First-principles data

r2SCAN gives interstitial helium (He_i) in Sc3RhO6 (scandium rhodium oxide) [R-3, No. 148] (remark: in a cell of 20 atoms) a binding energy of one added He atom of -1.10 eV and a volume that one added He atom takes up of 2.5 Å³.
r2SCAN gives interstitial He in V5W5Si6 [Cm] a binding energy of one added He atom of -3.91 eV, a volume that one added He atom takes up of 5.4 Å³ and a change of the cell's net moment with one He atom added of 0.00 μB.
r2SCAN predicts that interstitial He in MgHgSeS [R3m] has a binding energy of one added He atom of -0.47 eV, a volume that one added He atom takes up of 3.5 Å³ and a change of the cell's net moment with one He atom added of 0.00 μB.
r2SCAN predicts that interstitial helium (He_i) in Bi2Mg4O9 (bismuth magnesium oxide) [P-3c1, No. 165] has a binding energy of one added He atom of -1.02 eV, a volume that one added He atom takes up of 3.2 Å³ and a change of the cell's net moment with one He atom added of 0.00 μB.
r2SCAN gives interstitial He in NiRu5 [P-62m] (remark: in a cell of 18 atoms) a binding energy of one added He atom of -5.00 eV and a volume that one added He atom takes up of 6.2 Å³.
r2SCAN gives interstitial helium (He_i) in Sc-Cu-Ga compound Sc4CuGa3 [Amm2, No. 38] (remark: in a cell of 16 atoms) a binding energy of one added He atom of -1.70 eV and a volume that one added He atom takes up of 5.3 Å³.
r2SCAN predicts that interstitial He in Zr5CN4 [R-3m] has a binding energy of one added He atom of -3.85 eV, a volume that one added He atom takes up of 5.2 Å³ and a change of the cell's net moment with one He atom added of 0.00 μB.
r2SCAN gives interstitial helium (He_i) in Ca2GdO3 (calcium gadolinium oxide) [P-3m1, No. 164] a binding energy of one added He atom of -1.69 eV, a volume that one added He atom takes up of 5.4 Å³ and a change of the cell's net moment with one He atom added of 0.32 μB.